Computed values

Formula	Space group	Case	Theory	Remark	Result
CsRbAgSb	#11	Ra_Rb, substituted fraction x = 1/8	r2SCAN meta-GGA	-	lattice parameter along the a axis 6.670 angstrom; b-axis length 6.639 angstrom; unit-cell edge length c 7.578 angstrom; mean dopant-site bond length (CN = 15) 4.175 angstrom; volume change per atom 0.032 %
PtZn7	Fm-3m	-	r2SCAN meta-GGA	-	lattice parameter along the a axis 7.647 angstrom
UFe₈Al₄	#12	-	DFT (PBEsol)	doubtful	lattice parameter along the a axis 9.602 angstrom; b-axis length 8.377 angstrom; unit-cell edge length c 4.694 angstrom
Sr5Al6	P-6m2	Hf substituting for Sr (14-fold site), 1 in 20	r2SCAN meta-GGA	-	lattice parameter along the a axis 5.779 angstrom; unit-cell edge length c 10.79 angstrom; mean dopant-site bond length (CN = 14) 3.291 angstrom; volume change per atom -2.256 %
Hf₃Zr₂N₄	#12	C_N (next to 5 Hf and 1 Zr), with 25% carbon	r2SCAN meta-GGA	-	lattice parameter along the a axis 10.77 angstrom; b-axis length 3.237 angstrom; unit-cell edge length c 7.930 angstrom; mean dopant-site bond length (CN = 6) 2.278 angstrom; volume change per atom 1.787 %
wurtzite GaAs	#186	Hg_Ga, substituted fraction x = 1/18	r2SCAN meta-GGA	-	lattice parameter along the a axis 4.002 angstrom; unit-cell edge length c 6.633 angstrom; mean dopant-site bond length (CN = 4) 2.589 angstrom; volume change per atom 1.099 %
ZrPtZn₂	#216	-	r2SCAN meta-GGA	-	lattice parameter along the a axis 6.368 angstrom
Mg₂Cd₂S₃Te	#156	Sb_Te, substituted fraction x = 1/4	r2SCAN meta-GGA	-	lattice parameter along the a axis 4.184 angstrom; unit-cell edge length c 13.84 angstrom; mean dopant-site bond length (CN = 4) 2.741 angstrom; volume change per atom -0.452 %
pyrochlore La₂Sn₂O₇	-	As_O (next to 4 La), substituted fraction x = 1/28	r2SCAN meta-GGA	-	lattice parameter along the a axis 10.85 angstrom; mean dopant-site bond length (CN = 4) 2.575 angstrom; volume change per atom 3.401 %
Co3Se4O10Cl2	C2/m	Ga substituting for Co (site 1 of 2), 1 in 6	r2SCAN meta-GGA	-	lattice parameter along the a axis 7.205 angstrom; b-axis length 13.85 angstrom; unit-cell edge length c 5.842 angstrom; mean dopant-site bond length (CN = 4) 2.011 angstrom; volume change per atom -1.349 %
CsTlBr₂	#166	-	r2SCAN meta-GGA	-	lattice parameter along the a axis 4.945 angstrom; unit-cell edge length c 24.19 angstrom
Ca₃Ag₂Zn₂P₄	#164	-	r2SCAN meta-GGA	-	lattice parameter along the a axis 4.212 angstrom; unit-cell edge length c 14.51 angstrom